{"compound": "HCOO adsorbed on N(CH3)2-precovered Mo(321) with 3.6 N(CH3)2 per nm²", "system": "slab area 1.11 × 10⁻¹⁴ cm² per cell", "method": "rev-vdW-DF2", "remark": "this method missed its lab check on clean surfaces", "formation energy (against H2O(g), CH4(g) and H2(g)) [eV]": -0.12, "change in adsorption energy from the clean surface (positive if weaker) [eV]": 0.31}
{"compound": "an O vacancy near the interface of Hf0.5Zr0.5O2/SiO2 on Si(001)", "system": "0.6 Å into the amorphous SiO2 from interface 2, the first interface of SiO2 with Hf0.5Zr0.5O2, at a site bonded to 2 Si, Fermi level at the VBM of Si, against O2 molecules", "method": "DFT-HSE06", "remark": "one site in one model; the carrier is trapped on other atoms nearby; not converged with the cell's size; not checked against measurements", "formation energy (charge +1) [eV]": 6.94}
{"compound": "CH3C(O)CHC(CH2)O adsorbed on Si-terminated PtSi(011) (axes b < a < c) precovered with 15.8 Si per nm²", "system": "1.58 nm² cell", "method": "RPBE//rev-vdW-DF2", "remark": "the same calculation in rev-vdW-DF2 missed its lab check on clean surfaces; the surface itself rearranges; the layer rearranges into a higher form than its reference, and a lower one may exist; the search may have missed a lower arrangement of the layer", "formation energy (against CH4(g), H2O(g) and H2(g)) [eV]": 5.81, "change in adsorption energy from the clean surface (positive if weaker) [eV]": 0.25}
{"compound": "NH2 adsorbed on PF3-precovered Ru(0001) with 2.9 PF3 per nm²", "system": "slab area 1.02 × 10⁻¹⁴ cm² per cell", "method": "r²SCAN+rVV10//rev-vdW-DF2", "remark": "the same calculation in rev-vdW-DF2 missed its lab check on clean surfaces", "formation energy (against NH3(g) and H2(g)) [eV]": -0.87, "change in adsorption energy from the clean surface (positive if weaker) [eV]": -0.06}
{"compound": "interstitial B near the interface of HfO2/SiO2 on Si(001) (model 2)", "system": "0.0 Å into the amorphous SiO2 from interface 3, the second interface of SiO2 with HfO2, bonded to 2 O at charge +3, bonded to 2 Hf + 1 O at charge -1, Fermi level at the VBM of Si, against α-rhombohedral B", "method": "HISS", "remark": "one site in one model; not converged with the cell's size; its depth differs with its charge; not checked against measurements", "formation energy (charge +2) [eV]": 1.34}
{"compound": "N(CH3)2 on Ru/Si-terminated CsCl-type RuSi(110) precovered with 14.4 Si atoms per square nanometre", "system": "slab area 0.97 × 10⁻¹⁴ cm² per cell", "method": "RPBE//rev-vdW-DF2", "remark": "the same calculation in rev-vdW-DF2 missed its lab check on clean surfaces; the surface itself rearranges", "formation energy (against CH4(g), NH3(g) and H2(g)) [eV]": 1.83, "change in adsorption energy from the clean surface (positive if weaker) [eV]": -0.85}
{"compound": "Ir(C2H4)Cp adsorbed on Ir(211) precovered with 4.4 CO per nm²", "system": "1.82 nm² cell", "method": "optB88-vdW//rev-vdW-DF2", "remark": "the same calculation in rev-vdW-DF2 missed its lab check on clean surfaces", "formation energy (against Ir(s), CH4(g) and H2(g)) [eV]": 5.41}
{"compound": "germanium vacancy close to the Ge(001)/Al2O3 interface", "system": "7.6 Å into the Ge from interface 1, upper (001) face of Ge against Al2O3, site bonded to 4 Ge, EF at the Ge VBM, vs. Ge", "method": "DFT-HSE06", "remark": "one site in one model; a nearby site is lower; a lower state of another sort isn't counted; not converged with the cell's size; not checked against measurements", "formation energy (charge -3) [eV]": 3.54}
{"compound": "Ga_Si defect near the interface of SiO2 with the polar faces of Al0.25Ga0.75N", "system": "6.0 Å into the amorphous SiO2 from interface 1, the metal face, (0001), of Al0.25Ga0.75N against SiO2, at a site bonded to 4 O, Fermi level at the VBM of Al0.25Ga0.75N, against α-Ga and Si", "method": "DFT-r2SCAN", "remark": "one site in one model; includes a wider rearrangement of the stack; not checked against measurements", "formation energy (charge -1) [eV]": 5.87}
{"compound": "cyclo[C(CH3)(SiI2)CHCHCHCH] on the Si-terminated (021) surface of ZrSi2 (c < a < b setting)", "method": "RPBE//rev-vdW-DF2", "remark": "the same calculation in rev-vdW-DF2 missed its lab check; some starts fell apart, so it may be short-lived", "formation energy (against CH4(g), SiH4(g), HI(g) and H2(g)) [eV]": 6.78}
{"compound": "cyclo[C(CH3)CH(Si)CHCHCH] adsorbed on Sc/Si-terminated ScSi(010) (axes c < a < b)", "method": "rev-vdW-DF2", "remark": "this method missed its lab check; some starts fell apart, so it may be short-lived", "formation energy (against CH4(g), SiH4(g) and H2(g)) [eV]": 5.15}
{"compound": "interstitial fluorine in amorphous indium gallium zinc oxide (In:Ga:Zn = 3:2:1)", "system": "site where it relaxes to a fluoride ion in charge state -1, F coordinated to two In atoms at 2.16 and 2.26 Å, EF at the CBM, relative to ½F2", "method": "DFT-r2SCAN", "remark": "a learned potential made the glass; not checked against measurements; one site in one model", "formation energy (charge -1) [eV]": -3.17}
{"compound": "a Si vacancy near the interface of SiO2 on Si(111)", "system": "0.7 Å into the Si from interface 2, at a site bonded to 1 O + 3 Si, Fermi level at the VBM of Si, against Si", "method": "HISS", "remark": "one site in one model; not converged with the cell's size; not checked against measurements", "formation energy (charge 0) [eV]": 3.89}
{"compound": "interstitial O close to the interface of Al2O3 on the As-terminated (001) surface of In0.5Ga0.5As", "system": "3.1 Å into the In0.5Ga0.5As from interface 1, the upper As-terminated (001) face of In0.5Ga0.5As against Al2O3, bonded to 1 As + 1 Ga at charge 0, bonded to 1 Al + 1 Ga at charge -2, Fermi level at the VBM of In0.5Ga0.5As, against O2 molecules", "method": "HISS", "remark": "one site in one model; not checked against measurements", "formation energy (charge 0) [eV]": -1.56}
{"compound": "Zn on Hf's site near the interface of amorphous HfO2 on amorphous InGaZnO4", "system": "5.5 Å into the amorphous HfO2 from interface 2, at a site bonded to 7 O, Fermi level at the VBM of amorphous InGaZnO4, against hcp Zn and hcp Hf", "method": "HISS", "remark": "one site in one model; a hybrid's energy for a metal is a doubtful reference; not checked against measurements", "formation energy (charge 0) [eV]": 9.55, "formation energy (charge -1) [eV]": 12.46, "formation energy (charge -2) [eV]": 14.14}
{"compound": "Rh(cod)Cp adsorbed on Rh(211) precovered with 1.1 (Cp) per nm²", "system": "1.78 nm² cell, cod: 1,5-cyclooctadiene", "method": "rev-vdW-DF2", "remark": "this method missed its lab check on clean surfaces", "formation energy (against Rh(cod)Cp(g)) [eV]": -2.67, "change in adsorption energy from the clean surface (positive if weaker) [eV]": 0.50}
{"compound": "N_O defect in a-In-Zn-O (In/Zn = 1/2)", "system": "O site, host bond lengths O–Zn 1.94 Å, O–In 2.17 Å, O–In 2.17 Å, O–Zn 2.32 Å, Fermi energy at the conduction-band edge, μ referenced to ½N2 and ½O2", "method": "DFT-r2SCAN", "remark": "a learned potential made the glass; not checked against measurements, and a related check on crystals missed; a single hole may be bound too weakly; one site in one model", "formation energy (charge 0) [eV]": 4.61}
{"compound": "O interstitial near the amorphous ZrO2/amorphous SiO2 interface", "system": "on the a-ZrO2 side, 0.6 Å from interface 1, bonds: 2 O at charge +2, 2 Si and 1 Zr at charge -2, Fermi level at the valence band maximum of a-ZrO2, chemical potential from O2 molecules", "method": "HISS", "remark": "one site in one model; includes a wider rearrangement of the stack; the defect moves or rebonds away from this site; not converged with the cell's size; its depth differs with its charge; not checked against measurements", "formation energy (charge -1) [eV]": 3.68}
{"compound": "Si/Ti-terminated C54-TiSi2(131) (axes a < b < c) with adsorbed cyclo[CCCHCHCHCH]", "method": "optB88-vdW//rev-vdW-DF2", "remark": "the same calculation in rev-vdW-DF2 missed its lab check", "formation energy (against CH4(g) and H2(g)) [eV]": 5.64}
{"compound": "Ni(CH2CHCH2)Cp adsorbed on Ni-terminated δ-Ni2Si(100) (axes b < a < c) precovered with 2.9 N(CH3)2 per nm²", "system": "slab area 1.05 × 10⁻¹⁴ cm² per cell", "method": "r²SCAN+rVV10//rev-vdW-DF2", "remark": "the same calculation in rev-vdW-DF2 missed its lab check on clean surfaces", "formation energy (against Ni(CH2CHCH2)Cp(g)) [eV]": -1.60}
{"compound": "CCHCHCC adsorbed on Al/Co-terminated CoAl(110) precovered with 13.2 Al per nm²", "system": "0.91 nm² cell", "method": "r²SCAN+rVV10//rev-vdW-DF2", "remark": "the same calculation in rev-vdW-DF2 missed its lab check on clean surfaces; the slab's lower magnetic state isn't used", "formation energy (against CH4(g) and H2(g)) [eV]": 7.48}
{"compound": "O vacancy in the vicinity of the a-SiO2/a-Y2O3 interface", "system": "2.7 Å deep in amorphous Y2O3 measured from interface 1, site bonded to 4 Y atoms, Fermi level at its own VBM, O2 molecules as reservoir", "method": "DFT-HSE06", "remark": "one site in one model; the defect moves or rebonds away from this site; a lower structure may be missing; not checked against measurements", "formation energy (charge +2) [eV]": -1.66}
{"compound": "near-interface O_N in the SiO2/Si3N4 system", "system": "2.4 Å into the amorphous Si3N4 from interface 2, at a site bonded to 3 Si, Fermi level at the VBM of amorphous Si3N4, against O2 molecules and N2 molecules", "method": "HISS", "remark": "one site in one model; not checked against measurements", "formation energy (charge +1) [eV]": -3.86}
{"compound": "vacant O site in amorphous In–Sc oxide (In:Sc = 5:1)", "system": "averaged across sites, EF at the CBM, relative to half the O2 energy", "method": "DFT-HSE06", "remark": "a learned potential made the glass; not checked against measurements; at some sites another trap is over 1 eV lower", "formation energy (charge 0) [eV]": 3.59}